Within r2SCAN, orthorhombic AlPtHo [Pnma, #62] is found to have a Fermi velocity vF of 4.80 10⁵ m/s.
Within r2SCAN, Ba2Pd12As7 [P-3] is found to have a Fermi velocity vF of 2.88 10⁵ m/s.
Ca2AgGa7 [P-4m2] was studied in r2SCAN, where its Fermi velocity vF equals 8.75 10⁵ m/s, its intraband plasma frequency for a-axis polarisation equals 5.59 eV, its intraband plasma frequency for b-axis polarisation equals 5.59 eV and its c-axis plasma energy ħω_p equals 2.37 eV.